MnKSi₂O₆ in C2/c by r2SCAN+U -> max. atomic moment 3.39 μ_B, magnetic polarization J 0.41 T, min(E_non-FM) − EFM 2 meV per magnetic atom
CdTl₂SiS₄ in I4̄2m by r2SCAN+rVV10 -> calculated VBM–CBM gap 1.33 eV
AuLuTe₂ in P3̄m1 by HSE06 hybrid DFT -> calculated lowest direct bandgap 1.36 eV
Fe7O10 in P-1 by r2SCAN+U (remark: the magnetic order is undecided) -> net spin moment 0.35 μ_B/atom
Cs2EuCdSb2 in Pmc21 by r2SCAN+rVV10 -> formation enthalpy -0.75 eV atom⁻¹
Al₃NiTi₂ in P6₃/mmc by GGA-PBE -> ρ_calc 4.34 g/cm^3, E_hull (compound itself excluded from the hull) 23 meV per atom, cohesive energy (E_coh) 4.75 eV atom⁻¹, N(EF) 0.89 per eV per atom
AgCs₂I in R3̄m by HSE06 hybrid DFT -> calculated lowest direct bandgap 2.32 eV, ρ_calc 3.47 g/cm^3, E_hull (compound itself excluded from the hull) 67 meV per atom
Y2O2(CO3) in Cmcm by r2SCAN meta-GGA -> net spin moment 0.00 μ_B/atom
LaCdSbO in P4/nmm by r2SCAN meta-GGA -> ρ_calc 6.98 g/cm^3, E_hull (compound itself excluded from the hull) -34 meV per atom, cohesive energy (E_coh) 4.52 eV atom⁻¹
Sn₂Ca in Cmcm by r2SCAN meta-GGA -> calculated VBM–CBM gap 0.00 eV
BiYO₂Cl₂ in P4mm by r2SCAN+rVV10 -> cell volume per atom 17.5 Å^3/atom
BiPdU in P6₃mc by r2SCAN meta-GGA -> ρ_calc 12.29 g/cm^3, E_hull (compound itself excluded from the hull) -18 meV per atom, cohesive energy (E_coh) 4.50 eV atom⁻¹, N(EF) 0.17 per eV per atom
CuNa₂Sb in Cmcm by r2SCAN meta-GGA -> ρ_calc 3.94 g/cm^3, E_hull (compound itself excluded from the hull) 21 meV per atom, cohesive energy (E_coh) 2.53 eV atom⁻¹
Zn₂Ba in Imma by r2SCAN meta-GGA -> net spin moment 0.00 μ_B/atom
Al₅Ti₂Si in P4̄m2 by r2SCAN meta-GGA -> K0 121 GPa
OsMnF₇ in P3m1 by HSE06 hybrid DFT -> HSE06 band gap 1.92 eV
Hf3Hg in R3m by r2SCAN meta-GGA -> ρ_calc 13.86 g/cm^3, E_hull (compound itself excluded from the hull) 74 meV per atom, cohesive energy (E_coh) 4.94 eV atom⁻¹, N(EF) 0.57 per eV per atom
Pd3Br2Cl4 in C2/m by r2SCAN meta-GGA -> calculated VBM–CBM gap 0.92 eV
Sn₂Mn₆B in P3̄m1 by r2SCAN meta-GGA -> formation enthalpy -0.07 eV atom⁻¹
Ru₃Mn₃BAs₂ in P6̄2m by r2SCAN meta-GGA -> ρ_calc 8.76 g/cm^3, E_hull (compound itself excluded from the hull) -30 meV per atom, cohesive energy (E_coh) 4.89 eV atom⁻¹, N(EF) 0.43 per eV per atom
ZnCN₂ in R3̄m by HSE06 hybrid DFT -> net spin moment 0.00 μ_B/atom
Hg in I4/mcm by r2SCAN meta-GGA -> net spin moment 0.00 μ_B/atom
LiCoCrO₇P in P1 by r2SCAN+U -> net spin moment 0.00 μ_B/atom
SnAu₄Gd in F4̄3m by r2SCAN meta-GGA -> formation enthalpy -0.39 eV atom⁻¹